When the ligand redistribution MoO<sub>2</sub>Br<sub>2</sub>(g) + TiCl<sub>4</sub>(g) → MoO<sub>2</sub>BrCl(g) + TiBrCl<sub>3</sub>(g) is calculated with ωB97X-D3(BJ), the r_Mo–Cl (new bond in product 1) is 2.24 Å, the first-product Mayer bond order for the newly created Mo–Cl bond is 1.00, the Mo Hirshfeld charge (first product) is 0.86 e, the d(Ti–Br) of the new bond in the second product is 2.30 Å, the Mayer bond order of the new Ti-Br bond in the second product is 1.21 and the Hirshfeld charge on Ti in the second product is 0.39 e.

We ran ωB97X-D3(BJ) on the transition state of the gas-phase protolysis MoO2(OH)Cl + H2O → MoO2(OH)2 + HCl (singlet path) and found that its length of the breaking Mo–Cl bond is 2.83 Å, its MBO of the breaking Mo–Cl bond is 0.41, its length of the breaking H–O bond is 1.26 Å, its MBO of the breaking H–O bond is 0.35, its length of the developing molybdenum–oxygen bond is 2.01 Å and its Mayer bond order of the incipient Mo···O bond is 0.62.